First-principles data

- NbMo₆ (R3̄m, no. 166), (112̄3)-oriented surface: DFT-r2SCAN surface formation energy 3.27 J/m²
- L21 Co₂TiSi, (331)-oriented surface: DFT-r2SCAN surface formation energy 2.66 J/m²
- SrOsO3 (Pnma), (100) surface: DFT-r2SCAN surface formation energy 1.25 J/m²
- Ca2YIr4Ge4 (I-42m), (312) surface: DFT-r2SCAN surface formation energy 1.46 J/m²
- Y2Mg3Zn3 (R3m), (02-21) surface: DFT-r2SCAN surface formation energy 1.24 J/m²
- Al₂GeS (I4̄2d, no. 122), (211)-oriented surface: r²SCAN+rVV10 surface formation energy 0.96 J/m²
- Ba₃GeO₄ (Pmn2₁, no. 31), (310)-oriented surface: DFT-r2SCAN (remark: perhaps lowered by a distortion) surface formation energy 0.41 J/m²
- Ba₆Y₂Ga₄O₁₅ (P2/c, no. 13), (101)-oriented surface: DFT-r2SCAN surface formation energy 0.94 J/m²
- SmZnSb₂ (C222₁, no. 20), (041)-oriented surface: DFT-r2SCAN (remark: perhaps lowered by a distortion) surface formation energy 0.49 J/m²
- HgGe2Sb2 (R-3m), (10-11) surface: r²SCAN+rVV10 surface formation energy 0.59 J/m²
- In₃AsSe₂S (Pmn2₁, no. 31), (100)-oriented surface: r²SCAN+rVV10 surface formation energy 0.55 J/m²
- ZnBe₂Te₃ (Cc, no. 9), (010)-oriented surface: r²SCAN+rVV10 surface formation energy 0.52 J/m²
- chalcopyrite copper gallium telluride (I4̄2d, no. 122), (110)-oriented surface: DFT-r2SCAN surface formation energy 0.37 J/m²
- Ti₃Ta₂C₄ (C2/m, no. 12), (101)-oriented surface: DFT-r2SCAN surface formation energy 2.17 J/m²
- La₂NiP₂ (P6₃/mmc, no. 194), (101̄4)-oriented surface, spin-unpolarized: DFT-r2SCAN surface formation energy 1.04 J/m²
- CaZn(CO3)2 (R-3), (11-26) surface: DFT-r2SCAN (remark: perhaps lowered by a distortion) surface formation energy 0.66 J/m²
- Mn₂FeGe₃ (Cmmm, no. 65), (110)-oriented surface: DFT-r2SCAN surface formation energy 1.32 J/m²
- ErWC₂ (Pnma, no. 62), (101)-oriented surface: DFT-r2SCAN surface formation energy 2.09 J/m²
- LaAsTe (Pnma, no. 62), (102)-oriented surface: r²SCAN+rVV10 surface formation energy 0.87 J/m²
- ordered Cd₀.₇₅Zn₀.₂₅Se (I4̄2m, no. 121), (102)-oriented surface: r²SCAN+rVV10 surface formation energy 0.49 J/m²
- MgZn2As2 (P-3m1), (01-11) surface: r²SCAN+rVV10 surface formation energy 0.81 J/m²
- As₂OS₂ (P1̄, no. 2), (012̄)-oriented surface: r²SCAN+D4 (remark: perhaps lowered by a distortion) surface formation energy 0.22 J/m²
- As16S17 (P2), (001) surface: r²SCAN+rVV10 (remark: perhaps lowered by a distortion) surface formation energy 0.13 J/m²
- InSn₂I₅ (I4/mcm, no. 140), (111)-oriented surface: r²SCAN+rVV10 surface formation energy 0.23 J/m²